Computed values

We ran DFT-HSE06 on NaAsF6 in Fm-3m and found that its computed direct band gap is 8.11 eV. When HfVW in Cmcm is calculated with DFT-r2SCAN, the formation energy per atom is -0.10 eV per atom. We ran DFT-r2SCAN on FeGaSi in Fddd and found that its shear modulus of elasticity is 63 GPa and its modulus of elasticity in tension is 164 GPa. We ran r²SCAN+D4 on the (100) face of B1 YBi and found that its workfunction is 3.94 eV.